1. orthorhombic Nb2WSi6 (C222): HSEsol calculated E_gap 0.00 eV
2. monoclinic Ga4SiO8 (C2/m): HSEsol calculated E_gap 4.51 eV